Formula; Space group; Theory; Result
2H-chromium disulfide; -; PET-MAD-S 1.6+D3(BJ) (machine-learned potential); volume 16 Å³/atom
Mo4CoSi; No. 97; r2SCAN meta-GGA; "density of states within about 0.2 eV of the Fermi level 0.943 states/eV per atom; Drude plasma energy (mean over directions) 3.028 eV; Drude plasma energy (in the basal plane) 3.072 eV; Drude plasma energy (along c) 2.938 eV; resistivity times mean free path, ρλ (mean over directions) 14.08 10⁻¹⁶ Ω m²; resistivity times mean free path, ρλ (in the basal plane) 14.18 10⁻¹⁶ Ω m²"